First-principles data

We ran LAK on r²SCAN geometries on an O atom (bonded to 1 In, 1 Ga and 1 Zn; 2.50 Å from the defect) at an O vacancy holding one H (charge -1; as H on metal; the missing O was bonded to 2 In and 1 Zn; nearest metals Zn at 1.7 Å, In at 1.7 Å, In at 2.3 Å, Zn at 3.2 Å and In at 3.3 Å) in amorphous InGaZnO4 of low density (5.53 g/cm³) (remark: such values missed their lab check; a learned potential made the glass; metals trap two of the electrons, and in HSE06 such forms are almost never as stable as charge +1) and found that its C_Q(¹⁷O) is 5.22 MHz.
When the band of the O-H stretch of OH bonded to Si (2 modes per cell) at the reacting site before the step O-H* + GaMe3 → O-GaMe2* + CH4 on OH-terminated α-cristobalite SiO2(101) with 4.9 single Si-OH groups per nm² (supercell cross-section 1.6 nm²) is calculated with GGA-PBEsol (remark: not checked against measurements; rough, from few k-points), the in-plane IR intensity per cell (x + y) is 790 km/mol.